Crystal	Space group	Case	Method	Remark	Result
YCo4Si	P-6m2	-	r²SCAN + SOC	-	MAE density 0.88 MJ/m³; magnetocrystalline anisotropy (MCA) 0.11 meV per magnetic atom; μ₀H_a 2.8 T; magnetic hardness parameter κ 1.33; theoretical maximum energy product 124 kJ/m³
Cu2CdSnTe2S2	Fmm2	-	HSE06 + SOC	-	undoped conductivity σ divided by scattering time τ at 300 K 3.5e-05 ×10¹⁸ per Ω m s; undoped conductivity σ divided by scattering time τ at 600 K 0.018 ×10¹⁸ per Ω m s; undoped conductivity σ divided by scattering time τ at 900 K 0.20 ×10¹⁸ per Ω m s
Y3CoRu2	P4/mmm	-	r²SCAN + SOC	-	MAE density -0.044 MJ/m³; magnetocrystalline anisotropy (MCA) -0.032 meV per magnetic atom
Ca₂IrPt₃Ga₄	P4̄m2	-	r2SCAN meta-GGA	-	Vzz(Ir) 16.6 ×10²¹ V/m²; asymmetry parameter of the electric field gradient at Ir 0.00
Sc₂Co₃Ni	R3̄m	-	r²SCAN + SOC	-	orbital moment μL of Sc for spins parallel to the a axis -0.011 μ_B
Ba₈PtS₃I₄	R3̄m	-	r²SCAN+rVV10	-	formation energy -1.85 eV atom⁻¹
CoPSe	Pbca	-	r²SCAN + SOC	The undoped crystal's own electrons and holes change the coefficient by 10 μV/K or more up to 10¹⁹ per cm³ at 900 K, and the second set's often at heavier doping and lower temperature too. Those values hang on the gap, and on giving electrons and holes the same relaxation time. r2SCAN usually makes a gap too narrow	Seebeck coefficient Sa of the undoped material at 900 K -65 μV/K; thermoelectric power of the undoped crystal parallel to the c axis at 600 K 7 μV/K
AgAu₂AlTe₄	I4̄2m	197Au Mössbauer spectrum	r²SCAN+rVV10	-	quadrupole splitting (QS) at the Au site -0.22 mm/s; Vzz(Au) -2.12 ×10²¹ V/m²; asymmetry parameter of the electric field gradient at Au 0.00
BaHfN2	P4/nmm	Hf on Ba's site	r²SCAN with HSE06 band edges	further charges may be stable	(+/2+) level's depth below the conduction band minimum 0.33 eV
Ca₂AuGa₄Al₃	P4̄m2	-	r2SCAN meta-GGA	-	magnitude of CQ(Au) 117 MHz; highest Au NQR frequency 58.5 MHz
Rb₂MgCrF₆	I4/mmm	-	r²SCAN+U	-	valence band edge splitting ΔEv between spin channels 4.13 eV; opposite-spin conduction band edge above the CBM 1.22 eV
Nb₅Mo₄Mn	P4/mmm	-	r2SCAN meta-GGA	With all its spins parallel, the crystal lies 18 meV per spin above this order in r2SCAN, which is far more than in the model. So its spins don't follow the model, and none of these values can be relied on	mean spins by Hirshfeld partitioning (Mn) 2.57 μB
ferroelectric orthorhombic HfO₂	-	substitutional Fe on the Hf site, growth conditions most conducive to defect formation	r²SCAN with HSE06 band edges	-	formation energy (EF = Eg/2) 0.27 eV
PbBi₂CdO₆	R3	-	r2SCAN meta-GGA	-	phonon free energy at 298 K 4 meV per atom
Mn2FeSi	Pmmm	-	r²SCAN + SOC	-	MAE density 0.22 MJ/m³; magnetocrystalline anisotropy (MCA) 0.022 meV per magnetic atom
Pt₂HfSi	Cmcm	-	r2SCAN meta-GGA	-	asymmetry parameter of the electric field gradient at Si 0.37